Simulation summary

According to r2SCAN, K2NiF4-type Sr2CoO4 (remark: the magnetic order is undecided) has a largest atomic moment of 1.69 μB, a magnetisation of 0.26 T, a size of the spin polarisation at Fermi level of 66 % and a lead of parallel spins over the best other order of 0.0 meV per magnetic atom.
According to r²SCAN+rVV10, LiPbIF2 (P4mm) has an energy of formation of -2.18 eV per atom.
At the r²SCAN+rVV10 level, Sr4OI6 (P6_3mc) shows a density of 4.90 g/cm³, an energy above competing phases of -27 meV/atom and a cohesive energy of 3.95 eV/atom. Experimentally, it has a density of 4.94 g/cm³ (hexagonal, X-ray density).
According to PBE, TaNbWOs (Pnma) has a volume of 16.5 Å³ per atom.
According to r2SCAN, V2O2(CO3) (C2/c) has a largest atomic moment of 1.52 μB, a magnetisation of 0.60 T, a size of the spin polarisation at Fermi level of 100 % and a lead of parallel spins over the best other order of 2 meV per magnetic atom.
According to r2SCAN, Ag5Pb2O6 (Cm) (remark: the magnetic order is undecided) has a net moment of 0.00 μB per atom.
At the r2SCAN level, UPt2 (I4/mmm) shows an energy of formation of -0.96 eV per atom.
According to r²SCAN+rVV10, Cs2NiI4 (P21/m) has a theoretical least direct gap of 1.27 eV.
At the PBE level, Li3YNiSi2 (P4/nmm) shows a volume of 17.1 Å³ per atom.
At the a learned potential, Reuss's bound at 300 K, on a structure that the potential relaxed and DFT didn't level, TiP2 (Pnma) shows a Reuss bulk modulus at 300 K by a learned potential of 131.5 GPa.
According to r2SCAN, GdMg2N2 (P-3m1) has a density of 5.82 g/cm³, an energy above competing phases of 258 meV/atom, a cohesive energy of 4.32 eV/atom and a states at Fermi level of 0.19 per eV per atom.
At the r2SCAN level, NiPd (R-3m) shows a volume of 13.1 Å³ per atom.